D022 TaAl3 (I4/mmm) was studied in r²SCAN (remark: doubtful), where its ρ_ph(300 K) in the ab plane equals 24.09 μΩ cm, its c-axis resistivity due to electron-phonon scattering at room temperature equals 25.69 μΩ cm, its electron-phonon mass enhancement parameter λ equals 0.124 and its electronic mean free path ℓ at room temperature equals 32.61 nm. In experiments on it, the resistivity is 141.9 μΩ cm.